DFT results

Formula, Space group, System, Method, Surface energy per unit area [J m⁻²]
orthorhombic calcium yttrium silicide (CaYSi₂), Pmmn, (001)-oriented surface, r2SCAN, 0.56
rhombohedral platinum phosphide (Pt₃P₂), R3̄m, "(101̄1)-oriented surface, another cut", r2SCAN, 1.15
cubic barium iridium phosphide (BaIrP), P2₁3, (110)-oriented surface, PBE, 0.81
hexagonal potassium tungsten phosphide (KW₄P₅), P6₃/mmc, "(0001)-oriented surface, another cut", PBE, 1.21